First-principles data

With r2SCAN+U, we obtain for monoclinic Zn₂MnO₃ (zinc manganese oxide) in No. 9 a ratio of bulk modulus to shear modulus of 4.03, a vl of 5.92 km/s, a S-wave velocity VS of 2.56 km/s, a Debye-averaged speed of sound of 2.89 km/s, a Debye temp. of 373 K and a minimum lattice thermal conductivity κ_min of 1.2 W/m·K.
With r2SCAN+rVV10, we obtain for monoclinic Rb₃Sr₂PaTe₆ (rubidium strontium protactinium telluride) in No. 12 a 4p-projected electron count per Rb site in the occupied bands of 6.0, a Rb 4p-band center vs. VBM (occupied states) of -10.60 eV, a 6d-projected electron count per Pa site in the occupied bands of 2.8, a 5f-projected electron count per Pa site in the occupied bands of 1.7, a Pa 5f-band center vs. VBM (occupied states) of -0.50 eV and a 5s-projected electron count per Te site in the occupied bands of 1.8.
Calculations on orthorhombic La₅In₂Si₂ (lanthanum indium silicide) in No. 64 with DFT-r2SCAN yield a formation energy of -0.64 eV/atom.
With r2SCAN+rVV10, we obtain for Te2SO7 in Pmn21 a DOS effective mass m*_DOS (holes) of 2.7 m₀, an effective density of states for holes at room temperature of 1.1e+20 cm^-3 and a VB1–VB2 splitting of 0.14 eV.